Calculated properties

PET-MAD-S 1.6 (machine-learned potential) gives CsCl-type MoTa a mixing energy relative to Mo and Ta in the Im-3m structure of -209.6 meV/atom.
r2SCAN+rVV10 gives MoTa<sub>3</sub> (P4/mmm) (remark: doubtful: it includes the strain energy of another functional's geometry) a mixing energy relative to Mo and Ta in the Im-3m structure of -71.91 meV/atom.